Calculated properties

Task: estimate the rev-vdW-DF2 result for CH2OH adsorbed on a (0001) ruthenium surface already carrying 2.5 acetylacetonate groups per square nanometer (1.59 nm² cell, acac: acetylacetonate).
Answer: adsorbate net charge from Bader charge analysis -0.24 e, adsorbate-induced work function change -0.14 eV and highest-frequency harmonic mode of the adsorbate 2934 1/cm

Q: What does r²SCAN+rVV10 give for SiH2(NHtBu)2 adsorbed on GaN(0001), with NH2 on three in four of the top Ga atoms and NH3 on the rest (coverage 0.95 per nm², intact) (remark: the slab has an unscreened polarization field)?
A: The Q_Bader(adsorbate), net is -0.02 e and the adsorption-induced vacuum level shift is -0.04 eV.

Task: estimate the rev-vdW-DF2 result for CH3CH2CH adsorbed on Al-terminated Ni2Al3(10-11).
Answer: adsorbate net charge from Bader charge analysis -1.32 e, Δφ on adsorption at 1.21 nm² per adsorbate 0.11 eV and highest-frequency harmonic mode of the adsorbate 2994 1/cm

Task: estimate the rev-vdW-DF2 result for CCHCHC on O-precovered Rh(211) (16.9 O/nm²) (1.07 nm² of surface per periodic cell) (remark: the surface itself rearranges; the layer rearranges into a higher form than its reference, and a lower one may exist; an adsorbed state may be short-lived; the layer has a lower arrangement that the search missed; may include a further rebuilding of the surface; the layer is metastable).
Answer: adsorbate net charge from Bader charge analysis -0.41 e, adsorbate-induced work function change -0.22 eV and highest-frequency harmonic mode of the adsorbate 3070 1/cm

Task: estimate the rev-vdW-DF2 result for SiH4* on NiSi2(111) (Si-terminated) with 13.0 Ni per nm² pre-adsorbed (1.15 nm² of surface per periodic cell).
Answer: adsorbate net charge from Bader charge analysis 0.04 e, adsorbate-induced work function change 0.05 eV and highest-frequency harmonic mode of the adsorbate 2140 1/cm

Q: What does r²SCAN+rVV10 give for HCOOH on unpassivated, bare Al(111) (0.91 intact molecules per nm²) (remark: some Bader basins are ill defined)?
A: The Q_Bader(adsorbate), net is -1.69 e.

Q: What does rev-vdW-DF2 give for SiCl3 adsorbed on Si-terminated Mo3Si(110) precovered with 14.8 F per nm² (1.35 nm² cell) (remark: the surface itself rearranges; the layer rearranges into a higher form than its reference, and a lower one may exist; the layer has a lower arrangement that the search missed; may include a further rebuilding of the surface)?
A: The adsorbate net charge from Bader charge analysis is -0.02 e, the adsorbate-induced work function change is -0.23 eV and the highest-frequency harmonic mode of the adsorbate is 559 1/cm.

Task: estimate the r²SCAN+rVV10 result for (1,5-cyclooctadiene)(ethylcyclopentadienyl)iridium adsorbed on bare Ir(111) (0.63 intact molecules per nm²) (remark: partly dissociated, with a bond stretched by over 18%).
Answer: Q_Bader(adsorbate), net 0.30 e and work function shift upon adsorption -1.45 eV

Task: estimate the rev-vdW-DF2 result for HCOOH adsorbed on a (321) molybdenum surface already carrying 1.8 acetylacetonate groups per square nanometer (1.67 nm² cell, acac: acetylacetonate) (remark: the layer has a lower arrangement that the search missed).
Answer: adsorbate net charge from Bader charge analysis -0.84 e, adsorbate-induced work function change 0.08 eV and highest-frequency harmonic mode of the adsorbate 3446 1/cm

Q: What does rev-vdW-DF2 give for SiH3SiH2 on Si-terminated tetragonal WSi2(112) with 9.6 CO nm⁻² preadsorbed (1.24 nm² of surface per periodic cell) (remark: the surface itself rearranges; the layer rearranges into a lower form than its reference; an adsorbed state may be short-lived; the layer has a lower arrangement that the search missed; the search may have missed a lower arrangement of the layer; may include a further rebuilding of the surface; the layer is metastable)?
A: The adsorbate net charge from Bader charge analysis is 0.22 e, the adsorbate-induced work function change is 0.04 eV and the highest-frequency harmonic mode of the adsorbate is 2204 1/cm.

Task: estimate the r²SCAN+rVV10 result for SiMe3Cl adsorbed on fluorinated monoclinic ZrO2(001), with 7.5 bridging F per nm² (0.93 intact molecules per nm²) (remark: at best metastable, as a reacted form is lower in r2SCAN+rVV10).
Answer: Q_Bader(adsorbate), net 0.07 e and adsorption-induced vacuum level shift -1.00 eV

Task: estimate the rev-vdW-DF2 result for SiH3SiHSiH3 on the Ni-terminated (100) surface of δ-Ni2Si (axes b < a < c) bearing 5.7 CO species per nm² (1.05 nm² of surface per periodic cell) (remark: the layer rearranges into a higher form than its reference, and a lower one may exist; an adsorbate has partly split).
Answer: adsorbate net charge from Bader charge analysis 0.48 e, adsorbate-induced work function change -0.32 eV and highest-frequency harmonic mode of the adsorbate 2204 1/cm

Task: estimate the r²SCAN+rVV10 result for BCl3 adsorbed on bare β-Si3N4(10-10) (coverage 0.76 per nm², intact) (remark: at best metastable, as a reacted form is lower in r2SCAN+rVV10; a bond of the surface opens).
Answer: Q_Bader(adsorbate), net 0.02 e and adsorption-induced vacuum level shift -0.79 eV

Q: What does rev-vdW-DF2 give for atomic I adsorbed on Si-terminated CoSi2(111) precovered with 2.7 Me-amd per nm² (1.49 nm² cell, Me-amd: N,N'-dimethylacetamidinate) (remark: the layer rearranges into a lower form than its reference; the layer has a lower arrangement that the search missed)?
A: The adsorbate net charge from Bader charge analysis is -0.51 e, the adsorbate-induced work function change is 0.43 eV and the highest-frequency harmonic mode of the adsorbate is 77 1/cm.

Task: estimate the rev-vdW-DF2 result for CH3CH on Hf/N-terminated HfN(100).
Answer: adsorbate net charge from Bader charge analysis -0.99 e, Δφ on adsorption at 1.03 nm² per adsorbate 0.41 eV and highest-frequency harmonic mode of the adsorbate 2888 1/cm

Q: What does r²SCAN+rVV10 give for pyridine adsorbed on TiN(111), with a full layer of F in the places of the next N (1.08 intact molecules per nm²) (remark: an idealized termination)?
A: The Q_Bader(adsorbate), net is 0.03 e and the work function shift upon adsorption is -0.07 eV.

Task: estimate the r²SCAN+rVV10 result for NH2 on unpassivated, bare Re(0001) (0.95 intact molecules per nm²).
Answer: Q_Bader(adsorbate), net -0.46 e, work function shift upon adsorption -0.44 eV and absolute Hirshfeld spin moment of the adsorbate 0.00 μ_B

Task: estimate the r²SCAN+rVV10 result for OH adsorbed on Co(0001) precovered with 1 ML H in fcc hollows (1.19 intact molecules per nm²) (remark: at best metastable, as a reacted form is lower in r2SCAN+rVV10; a bond of the surface opens).
Answer: Q_Bader(adsorbate), net -0.60 e, work function shift upon adsorption -0.47 eV and absolute Hirshfeld spin moment of the adsorbate 0.16 μ_B

Task: estimate the rev-vdW-DF2 result for Cl-precovered (8.8 atoms/nm²), Si-terminated C54-TiSi2(111) with adsorbed Ti(C6H6)2 (1.82 nm² of surface per periodic cell) (remark: the surface itself rearranges; an adsorbed state may be short-lived; the layer has a lower arrangement that the search missed; may include a further rebuilding of the surface).
Answer: adsorbate net charge from Bader charge analysis 0.95 e, adsorbate-induced work function change -1.60 eV and highest-frequency harmonic mode of the adsorbate 3131 1/cm

Task: estimate the rev-vdW-DF2 result for AlCl3 adsorbed on the Cp-precovered, Al/Sc-terminated Al3Sc(111) surface (3.0 Cp/nm²) (2.03 nm² of surface per periodic cell) (remark: the surface itself rearranges; may include a further rebuilding of the surface).
Answer: adsorbate net charge from Bader charge analysis -0.86 e, adsorbate-induced work function change 0.52 eV and highest-frequency harmonic mode of the adsorbate 464 1/cm

Task: estimate the rev-vdW-DF2 result for adsorbed Si3H8 on Me-amd-precovered (3.2 nm⁻²) Co/Si-terminated CoSi(100) (1.56 nm² cell, Me-amd: N,N'-dimethylacetamidinate) (remark: it may split as it lands; the layer has a lower arrangement that the search missed).
Answer: adsorbate net charge from Bader charge analysis -0.18 e, adsorbate-induced work function change 0.52 eV and highest-frequency harmonic mode of the adsorbate 2144 1/cm

Task: estimate the r²SCAN+rVV10 result for GaEt3 adsorbed on fluorinated β-Ga2O3(010), with 2.9 terminal F and 8.7 bridging F per nm² (0.73 intact molecules per nm²) (remark: the surface is metastable, as it has a lower form; at best metastable, as a reacted form is lower in r2SCAN+rVV10).
Answer: Q_Bader(adsorbate), net 0.24 e and adsorption-induced vacuum level shift -0.78 eV

Q: What does rev-vdW-DF2 give for Ni(CH2CHCH2)Cp adsorbed on Al/Ni-terminated NiAl(110) precovered with 2.1 CH3CH(CH2)CH3 per nm² (0.94 nm² of surface per periodic cell)?
A: The adsorbate net charge from Bader charge analysis is -0.03 e, the adsorbate-induced work function change is -0.34 eV and the highest-frequency harmonic mode of the adsorbate is 3151 1/cm.

Task: estimate the r²SCAN+rVV10 result for Si2H6 adsorbed on Ge(100)-(2×1), with one OH and one H on each dimer, and every OH on the same side of the row (coverage 0.78 per nm², intact) (remark: at best metastable, as a reacted form is lower in r2SCAN+rVV10; some Bader basins are ill defined).
Answer: Q_Bader(adsorbate), net 0.00 e

Task: estimate the rev-vdW-DF2 result for SiH3Cl adsorbed on Ru/Si-terminated CsCl-type RuSi(110) precovered with 14.4 Si per nm² (0.97 nm² cell).
Answer: adsorbate net charge from Bader charge analysis -0.04 e, adsorbate-induced work function change -0.06 eV and highest-frequency harmonic mode of the adsorbate 2189 1/cm

Q: What does r²SCAN+rVV10 give for SiH2Cl2 adsorbed on hydroxylated MgO(111) having 13.1 bridging OH/nm² (1.09 intact molecules per nm²) (remark: at best metastable, as a reacted form is lower in r2SCAN+rVV10; a bond of the surface opens)?
A: The Q_Bader(adsorbate), net is 0.02 e and the adsorption-induced vacuum level shift is 2.76 eV.

Task: estimate the r²SCAN+rVV10 result for pyridine adsorbed on α-cristobalite SiO2(101) with 4.9 OCH3 per nm² (0.61 intact molecules per nm²) (remark: distant slab atoms move, so it may depend on the cell's size).
Answer: Q_Bader(adsorbate), net 0.01 e and adsorption-induced vacuum level shift 0.49 eV

Task: estimate the rev-vdW-DF2 result for Al(Me-amd)Cl adsorbed on Al/Cu-terminated θ-CuAl2(101) (Me-amd: N,N'-dimethylacetamidinate).
Answer: adsorbate net charge from Bader charge analysis 0.32 e, Δφ on adsorption at 1.41 nm² per adsorbate -0.75 eV and highest-frequency harmonic mode of the adsorbate 3049 1/cm

Task: estimate the rev-vdW-DF2 result for Si(CH3)2 on the (111) surface of platinum.
Answer: adsorbate net charge from Bader charge analysis 1.09 e, Δφ on adsorption at 1.29 nm² per adsorbate -0.66 eV and highest-frequency harmonic mode of the adsorbate 3001 1/cm

Task: estimate the rev-vdW-DF2 result for adsorbed CHCHNH2 on Ni–Si-terminated NiSi(010) (lattice constants ordered b < a < c).
Answer: adsorbate net charge from Bader charge analysis -1.59 e, Δφ on adsorption at 1.16 nm² per adsorbate -0.79 eV and highest-frequency harmonic mode of the adsorbate 3341 1/cm

Task: estimate the r²SCAN+rVV10 result for ZrCl4 on rutile GeO2(110) with a fluorinated surface of 5.6 terminal and 5.6 bridging F per nm² (0.93 intact molecules per nm²).
Answer: Q_Bader(adsorbate), net 0.06 e and adsorption-induced vacuum level shift 0.64 eV

Q: What does r²SCAN+rVV10 give for SiMe3(NMe2) adsorbed on GaAs(100)-(2×2), ending in As-S pairs (0.78 intact molecules per nm²)?
A: The Q_Bader(adsorbate), net is 0.03 e and the adsorption-induced vacuum level shift is -0.54 eV.